Computed values

amorphous phase of In-Ga-Zn-O with 5:1:3 cation stoichiometry, In atom (neighbours O at 2.09, 2.10, 2.13 and 2.25 Å; H at 1.87 Å; nearest metal Ga at 2.99 Å; 1.87 Å from the defect) at an O vacancy holding two H (charge +2; as one H on metal and a hydroxyl; the missing O was bonded to 3 In and 1 Zn; nearest metals In at 2.1 Å, In at 2.1 Å, In at 2.6 Å, Zn at 2.7 Å and In at 3.6 Å) | r2SCAN ΔSCF (remark: not checked against measurements; a learned potential made the glass; includes a lasting rearrangement of the glass; without the cell's charged background, about 0.2 eV higher per unit of positive charge) | core-level In 3d binding-energy shift (relative to its element's mean in the defect-free film): 0.33 eV
low-density amorphous InGaZnO4 (4.75 g/cm³), In atom (with a share of the trapped electrons; neighbours O at 2.11, 2.21, 2.24 and 2.25 Å; nearest metal Zn at 2.58 Å; 1.52 Å from the defect) at an O vacancy (charge 0; the missing O was bonded to 1 In, 1 Ga and 1 Zn; nearest metals In at 1.5 Å, Zn at 1.7 Å, Ga at 2.7 Å, Zn at 2.9 Å and Zn at 3.5 Å) | LAK ΔSCF on r2SCAN geometries (remark: not checked against measurements; a learned potential made the glass; includes a lasting rearrangement of the glass) | core-level In 3d binding-energy shift (relative to its element's mean in the defect-free film): -1.03 eV